Calculations on a substitutional Sb impurity at the Al site in alpha-alumina (charge -1, spin 1/2, about C3 symmetry, nucleus: Al with 6 O at 1.80 to 1.99 Å, 3.94 Å from the atom with the most spin, mean of 3 alike) with r²SCAN on HSE06 geometries (remark: the isotropic part lacks core polarization) yield an isotropic ²⁷Al HFCC of 3.68 MHz and a ²⁷Al anisotropic hyperfine constant b (A∥ = a + 2b) of 0.49 MHz.